Calculated properties

Within optB88-vdW, In substituting for Nb in D022 NbAl3 (I4/mmm) (20% In) is found to have a density of states within about 0.4 eV of the Fermi level of 0.436 states/eV per atom.

A neutral vacant rhodium site (Va<sub>Rh</sub>) (next to 8 Rh and 4 V) in GaRh<sub>6</sub>V (P4/mmm) (32-atom cell) was studied in GGA-PBEsol, where its density of states within about 0.4 eV of the Fermi level equals 0.941 states/eV per atom.